Computed values

PBE run on HfN₂Zr (P6̄m2), (112̄0) surface plane, 4.7 Å film finished: density of states N(E) averaged over approximately EF ± 0.2 eV = 0.650 states/eV per atom
PBEsol run on Al₂AuCu (P2₁/m), (001) surface plane, 12.6 Å film (remark: doubtful) finished: density of states N(E) averaged over approximately EF ± 0.2 eV = 0.312 states/eV per atom
r²SCAN run on GePd₂Si (Pmc2₁), (010) surface plane, 6.2 Å film finished: density of states N(E) averaged over approximately EF ± 0.2 eV = 0.454 states/eV per atom
r²SCAN run on Ag₂Pt₃ (C2/m), (001) surface plane, 4.5 Å film finished: density of states N(E) averaged over approximately EF ± 0.2 eV = 0.827 states/eV per atom
rev-vdW-DF2 run on NbS₅SeW₂ (Cm), 2D sheet, 1 layer finished: density of states N(E) averaged over approximately EF ± 0.2 eV = 0.366 states/eV per atom
PW91 run on BiIn (P4/nmm), (100) surface plane, 14.7 Å film (remark: doubtful) finished: density of states N(E) averaged over approximately EF ± 0.2 eV = 0.501 states/eV per atom
WC run on CsCl-type AgY, (110) surface plane, 15.2 Å film finished: density of states N(E) averaged over approximately EF ± 0.2 eV = 0.816 states/eV per atom
SCAN run on hcp Cu (P6₃/mmc), (101̄1) surface plane, 7.9 Å film finished: density of states N(E) averaged over approximately EF ± 0.2 eV = 0.329 states/eV per atom
revPBE run on PdAu, (001) film, about 12 Å thick ({111} on the underlying cubic axes), with Pt for the outermost Pd finished: density of states N(E) averaged over approximately EF ± 0.2 eV = 0.843 states/eV per atom
LDA run on TiSi, (010) film, about 8 Å thick, with Mo for the outermost Ti finished: density of states N(E) averaged over approximately EF ± 0.2 eV = 0.797 states/eV per atom, largest atomic spin magnetic moment = 0.000 μB
PBE run on CuMgO₂ (Pmn2₁), (100) surface plane, 5.0 Å film finished: density of states N(E) averaged over approximately EF ± 0.2 eV = 0.460 states/eV per atom, spin polarisation in the vicinity of the Fermi level = -73.35 %, largest atomic spin magnetic moment = 0.592 μB
r²SCAN run on vacancy-ordered double perovskite Cl₆Cs₂W (Fm3̄m), (111) surface plane, 12.2 Å film (remark: doubtful: the average over energy may be far from the value at the Fermi level itself, and can even change the other way) finished: density of states N(E) averaged over approximately EF ± 0.2 eV = 1.535 states/eV per atom